Computed values

crystal  symmetry  method  result
Na2Ni(CO3)(PO4)  No. 1  r2SCAN+U  spontaneous magnetization 0.082 T; P(EF) 100 %
Rb2Ce2HfS6  C2/m  r2SCAN+rVV10  spontaneous magnetization 0.071 T
Ba6Rh2Ag  P-31m  r2SCAN meta-GGA  spontaneous magnetization 0.010 T; P(EF) -28 %
Sr6TiIr2O12  No. 12  r2SCAN meta-GGA  spontaneous magnetization 0.081 T; P(EF) -100 %
Sc2VFe3  No. 194  r2SCAN meta-GGA  spontaneous magnetization 0.33 T; P(EF) 22 %
NiScS2  No. 156  r2SCAN meta-GGA  spontaneous magnetization 0.14 T; P(EF) -58 %
Ce2Co15Al2  No. 166  r2SCAN meta-GGA  spontaneous magnetization 1.02 T; P(EF) -52 %
GaUBr5  No. 15  r2SCAN+U  spontaneous magnetization 0.086 T
NaLi2CeI6  No. 146  r2SCAN+U  spontaneous magnetization 0.032 T
Fe2Sb3Te  No. 6  r2SCAN meta-GGA  spontaneous magnetization 0.006 T; P(EF) -23 %
FeCo7  No. 229  r2SCAN meta-GGA  spontaneous magnetization 2.15 T; P(EF) -69 %
NaNiMnSe3  No. 11  r2SCAN meta-GGA  spontaneous magnetization 0.21 T; P(EF) 64 %
VMn4Ga3  No. 123  r2SCAN meta-GGA  spontaneous magnetization 1.18 T; P(EF) 1 %
NaTl2RuCl6  No. 225  r2SCAN+rVV10  spontaneous magnetization 0.047 T
Ba8Pd3Cu  No. 166  r2SCAN+rVV10  spontaneous magnetization 0.018 T; P(EF) 33 %
NpSnBr6  P-31c  r2SCAN+U  spontaneous magnetization 0.12 T